Crystal	Space group	System	Functional	Remark	Result
InGaZnO4 (amorphous)	-	O atom (neighbours Ga at 1.89 Å (which has 4 O), Ga at 2.08 Å (5 O), In at 2.27 Å (6 O), In at 2.31 Å (4 O); 2.75 Å from the defect) at an O vacancy holding one H (charge 0; as H on metal; the missing O was bonded to 1 In, 1 Ga and 1 Zn; nearest metals Ga at 1.8 Å, Zn at 2.1 Å, In at 2.5 Å, Zn at 2.7 Å and Zn at 3.2 Å)	HSE06 on r2SCAN geometries	a learned potential made the glass; it may ionize in a larger cell; this form is never the stable one in HSE06	atomic s spin population ρs in the PAW sphere 0.010 electrons; p-orbital spin population in the atom's PAW sphere 0.047 electrons
aqueous oxidation of the Si-Si bond of SiH3-SiH3 (a cluster model of silicon) by H2O2 with HF	-	1 mol dm⁻³ preassociated etchant, 3 further water molecules treated explicitly, oxidation in one elementary step	ωB97M-V/SMD//B3LYP-D4	this method missed its lab check	ΔG of the reactant complex vs. separated reactants (25 °C) 27.0 kJ mol⁻¹; Gibbs energy of the transition state relative to the separated reactants (2 Si-O bonds form, Si-Si breaks, O-O breaks and 4 H transfers, 25 °C) 133.3 kJ/mol; ΔGPC relative to isolated reactants (T = 25 °C) -481.1 kJ mol⁻¹
adsorbate layer of SiCl on TaSi2(10-12) with Si termination	-	periodic surface cell of 1.53 square nanometres	r2SCAN+rVV10//rev-vdW-DF2	not checked against measurements	mean formation energy per adsorbate at 0.7 per nm², referenced to SiH4(g), HCl(g) and H2(g) -1.60 eV; mean formation energy per adsorbate at 2.6 per nm², referenced to SiH4(g), HCl(g) and H2(g) -1.65 eV; mean formation energy per adsorbate at 3.9 per nm², referenced to SiH4(g), HCl(g) and H2(g) -1.64 eV; mean formation energy per adsorbate at 7.9 per nm², referenced to SiH4(g), HCl(g) and H2(g) -1.35 eV; mean formation energy per adsorbate at 8.5 per nm², referenced to SiH4(g), HCl(g) and H2(g) -1.27 eV; mean formation energy per adsorbate at 11.8 per nm², referenced to SiH4(g), HCl(g) and H2(g) -0.81 eV
distrontium stannate	P4_2/ncm, #138	-	DFT-PBEsol	-	static dielectric constant κ (at 0 K) 14.9
ferroelectric lithium metatantalate	-	interstitial molybdenum atom	DFT-HSE06	-	dNN(Mo–O) at q = 0 2.15 angstrom
pristine TiN(100) compared to amorphous Si3N4 bearing NH2 (4.3 nm⁻²) and NH (4.3 nm⁻²)	-	initial uptake of tricarbonyl(1,3-cyclohexadiene)ruthenium after the inhibitor butanal (100 Pa; a full layer wherever it stays), 10 Pa precursor partial pressure	transition-state theory on rev-vdW-DF2//r2SCAN+rVV10 (no better than guessing on published processes)	this method missed its lab check on sticking probabilities; first steps on ideal surfaces, not a film's selectivity; one patch of a glass that a learned potential made; the slab has a lower form; this approach missed its lab check on selectivity; uptake on TiN(100) may be too low	log10 of the uptake rate ratio, TiN(100) versus Si3N4, 150 °C -44.8; log10 of the uptake rate ratio, TiN(100) versus Si3N4, 250 °C -36.6; log10 of the uptake rate ratio, TiN(100) versus Si3N4, 350 °C -31.1
a shorted capacitor of tetragonal (P4mm) PbZr0.5Ti0.5O3 (001) between RuO2-ended SrRuO3(001) electrodes	-	17 cation planes thick, ending in PbO, ordered alloy, cubic perovskite SrRuO3 strained to fit the film, abrupt single-domain model, planes counted from the interface that the polarization points away from	r2SCAN+rVV10	not checked against measurements	mean cation Bader charge q_Bader in cation plane 13 1.40 e; mean cation Bader charge q_Bader in cation plane 14 2.46 e; mean cation Bader charge q_Bader in cation plane 15 1.40 e; mean cation Bader charge q_Bader in cation plane 16 2.46 e; mean cation Bader charge q_Bader in cation plane 17 1.39 e
low-cristobalite SiO2(101) with 4.9 F per nm²	-	ligand transfer F* + SiCl4 → Cl* + SiFCl3, which hands Cl to a top Si atom (originally bonded to 3 O and 1 F), in-plane supercell area: 1.63 nm2	r2SCAN+rVV10	-	q_Bader(F, reacting atom) at the TS -0.90 e; q_Bader(Cl, reacting atom) at the TS -0.72 e
amorphous HfO2 with a surface OH concentration of 6.7 per nm²	-	reaction O-HfCl3* + H2O → O-HfCl2(OH)* + HCl (co-reactant's ligand exchange; following O-H* + HfCl4 → O-HfCl3* + HCl; the grafted Hf is bonded to one O and one OH of the surface), 1.19 nm² simulation cell	transition-state theory on rev-vdW-DF2//r2SCAN+rVV10	r2SCAN+rVV10 missed its lab check on barriers; one patch of a glass that a learned potential made; the barrier may be largely the molecule's release from another site; the products lie above the transition state	log10[k(300 °C)/s⁻¹], starting from the adsorbed state 5.5; log10[k(400 °C)/s⁻¹], starting from the adsorbed state 6.5
germanium (space group Fd-3m) substitutionally doped with arsenic to 3.4×10²⁰ atoms/cm³ (0.781 atomic percent)	-	periodic dopants in the neutral charge state, undoped r2SCAN lattice vectors, spin-orbit effects omitted, bottom of the conduction band taken at L	TASK on r2SCAN geometries	the same calculation in HSE06 missed its lab check; the band edge that is followed isn't the host's outermost in this method	calculated change in Eg with doping (host-like valence edge to host-like conduction edge) -0.026 eV
missing O atom with F added, near the boundary of amorphous Al2O3 on amorphous SiO2	-	at a depth of 1.2 Å in amorphous Al2O3 from interface 1	HISS	one site in one model; not checked against measurements	F binding energy at fixed charge state q = +1 (free-atom reference, positive = bound) 7.37 eV; energy gain on capture of a free F atom (positive if bound), Fermi level at the a-Al2O3 conduction band minimum 5.04 eV
interstitial H near the interface of amorphous Al2O3 on β-Ga2O3(-201)	-	1.2 Å inside a-Al2O3 from interface 2, coordinated by 1 O (q = +1) or 1 Ga (q = -1)	DFT-r2SCAN	one site in one model; a metastable level in HSE06; the same calculation in HSE06 missed its lab check	(0/-1) CTL referenced to the VBM of β-Ga2O3 1.43 eV
gaseous BH2OC(CH3)(CHC(CH3)(O))	-	at 10 Pa with 100 Pa N2 as the bath gas	unimolecular rate theory on ωB97M(2)//PBE0-D3(BJ)	the same calculation in ωB97M-V missed its lab check on main-group rates; faster routes may be missing	lg(k_upper / s⁻¹) at 100 °C, one-step unimolecular decomposition, sum over channels -18.8; lg(k_upper / s⁻¹) at 200 °C, one-step unimolecular decomposition, sum over channels -11.3; lg(k_upper / s⁻¹) at 300 °C, one-step unimolecular decomposition, sum over channels -6.4; lg(k_upper / s⁻¹) at 400 °C, one-step unimolecular decomposition, sum over channels -3.0; lower bound on decomposition temperature T_dec, defined by a total one-step unimolecular rate of 0.01 s⁻¹ 435 °C
asymmetric high-angle Σ27 GB in fcc Cu (35.4°) with (1 -4 1) and (-11 -4 5) terminating planes and interstitial C	-	site ranked 47 of 65 by stability with a machine-learned interatomic potential (1 = most stable), 1.23 solute atoms/nm²	PBEsol + Landauer transport	the same calculation in r2SCAN missed its lab check on pure metals' clean boundaries	solute contribution to the specific grain boundary resistance 0.105 fΩ m²; resistance–area product (RA) 0.273 fΩ m²; average electron reflection coefficient 23.6 %; area-normalized Landauer conductance 0.8655 ×10¹⁵ S/m²
dissociative electron capture by gaseous SiF2I2 to give SiF2I + I⁻	-	-	PBE0-D3(BJ)//ωB97X-D3(BJ)	not checked against measurements	thermochemical threshold Eth(0 K) 0.17 eV
isolated neutral Na–In atom pair	-	pair energy minus the sum of the isolated-atom energies, lowest state found	scalar-relativistic Hartree-Fock	not checked against measurements	V(r = 0.5 Å) 1055.1 eV; V(r = 0.6 Å) 600.4 eV; V(r = 0.7 Å) 365.6 eV; V(r = 0.8 Å) 235.7 eV; V(r = 0.9 Å) 154.4 eV; V(r = 1 Å) 99.04 eV